According to PBEsol, a two-dimensional crystal of HfSSe (on the lattice of MoSSe) has a lowest Γ-point phonon frequency excluding acoustic modes (imaginary reported as negative) of -51.49 cm^-1.

According to PBEsol, L12 ScPt3 (Pm-3m) has a lowest Γ-point phonon frequency excluding acoustic modes (imaginary reported as negative) of 123.9 cm^-1.

At the PBEsol level, ordered In$_{0.5}$Al$_{0.5}$P (P$\bar{4}$m2, No. 115) (+2% biaxial strain in the (001) plane, other dimensions held) shows a lowest Γ-point phonon frequency excluding acoustic modes (imaginary reported as negative) of 61.77 cm^-1.

According to SevenNet-0 (machine-learned potential), HgLaNiSi (Cmmm, No. 65) has a lowest Γ-point phonon frequency excluding acoustic modes (imaginary reported as negative) of 52.64 cm^-1.

According to PET-OMat-S (machine-learned potential), PdRb$_2$Te$_2$ (Immm, No. 71) (+3% biaxial strain in the (001) plane) has a lowest Γ-point phonon frequency excluding acoustic modes (imaginary reported as negative) of 40.37 cm^-1.

According to PBEsol, Li$_2$NbO$_6$Ta (R3, No. 146) (at 6 GPa) has a lowest Γ-point phonon frequency excluding acoustic modes (imaginary reported as negative) of 154.5 cm^-1, a mean clamped-ion dielectric constant of 5.439, a polarization-averaged long-wavelength refractive index of 2.332 and a birefringence (n$_e$ − n$_o$) of 0.011.

According to PBEsol, Ge$_5$HfN$_8$ (I$\bar{4}$, No. 82) has a lowest Γ-point phonon frequency excluding acoustic modes (imaginary reported as negative) of 31.68 cm^-1, a mean clamped-ion dielectric constant of 6.197 and a polarization-averaged long-wavelength refractive index of 2.490.

At the Stillinger-Weber (force field) level, ordered CdS$_{0.75}$Se$_{0.25}$ (Pmm2, No. 25) shows a lowest Γ-point phonon frequency excluding acoustic modes (imaginary reported as negative) of 86.25 cm^-1.

At the PBEsol level, BaMgFeH6 (F-43m) shows a lowest Γ-point phonon frequency excluding acoustic modes (imaginary reported as negative) of 52.50 cm^-1 and a mean clamped-ion dielectric constant of 6.015.

According to PBE, tetragonal BaO$_3$Ti (+2% biaxial strain in the (110) plane) has a lowest Γ-point phonon frequency excluding acoustic modes (imaginary reported as negative) of -168.1 cm^-1.

At the MACE-MPA-0 (machine-learned potential) level, Mg4HfTiO8 (C2/m) shows a lowest Γ-point phonon frequency excluding acoustic modes (imaginary reported as negative) of 79.73 cm^-1.

At the r²SCAN level, ordered TlCl$_{0.5}$I$_{0.5}$ (P4/mmm, No. 123) shows a lowest Γ-point phonon frequency excluding acoustic modes (imaginary reported as negative) of -32.31 cm^-1, a mean clamped-ion dielectric constant of 4.720 and a polarization-averaged long-wavelength refractive index of 2.172.